1. cubic NiSi2 (Fm-3m, No. 225), Ca_Ni defect: r2SCAN meta-GGA Bader charge of Ca 1.18 e, magnetic moment of Ca 0 μB, relaxation volume 21.2 Å³, shortest Ca-Si distance 2.58 Å, shortest Ca-Ni distance 2.99 Å
2. hexagonal Pd2Si (P-62m, No. 189), vacancy-mediated migration of calcium, substituting for Pd, as a complex with a vacant Pd site: r2SCAN meta-GGA Bader charge of Ca (in the lowest state) 1.40 e, magnetic moment of Ca (in the lowest state) 0 μB, relaxation volume (in the lowest state) 10.0 Å³, shortest Ca-Pd distance (in the lowest state) 2.85 Å, shortest Ca-Si distance (in the lowest state) 2.97 Å
3. fluorite CaF2, O_F–F_i pair, in the q = 0 charge state: r2SCAN meta-GGA (remark: the ground state's spin is unsure) Bader charge of Ca (one atom 3.4 Å from the defect's centre) 1.69 e, Bader charge of F (one atom 3.7 Å from the defect's centre) -0.84 e, Bader charge of Ca (mean over 2 atoms 4.5 Å from the defect's centre) 1.69 e, Bader charge of F (one atom 5.7 Å from the defect's centre) -0.84 e
4. hexagonal WC (P-6m2, No. 187), Ca_W defect: r2SCAN meta-GGA Bader charge of Ca 1.20 e, magnetic moment of Ca 0.05 μB, relaxation volume 6.6 Å³, shortest Ca-C distance 2.33 Å, shortest Ca-W distance 2.84 Å
5. hexagonal NbSi2 (P6_222, No. 180), vacancy-mediated migration of calcium, substituting for Si, as a complex with a vacant Si site: r2SCAN meta-GGA Bader charge of Ca (at the transition state) 1.11 e, magnetic moment of Ca (at the transition state) 0 μB, relaxation volume (at the transition state) 13.8 Å³, shortest Ca-Si distance (at the transition state) 2.70 Å, shortest Ca-Nb distance (at the transition state) 2.77 Å
6. tetragonal Ti2CN (I4_1/amd, No. 141), vacancy-mediated migration of calcium, ordered-alloy cell, substitutional defect at Ti as a complex with a Ti monovacancy: r2SCAN meta-GGA Bader charge of Ca (at the transition state) 1.28 e, magnetic moment of Ca (at the transition state) 0 μB, relaxation volume (at the transition state) 11.8 Å³, shortest Ca-N distance (at the transition state) 2.23 Å, shortest Ca-C distance (at the transition state) 2.29 Å
7. Ti2AlN (P63/mmc), Ca on Ti's site: r2SCAN meta-GGA Bader charge of Ca 1.20 e, magnetic moment of Ca 0 μB, relaxation volume 11.9 Å³, shortest Ca-N distance 2.30 Å, shortest Ca-Al distance 2.86 Å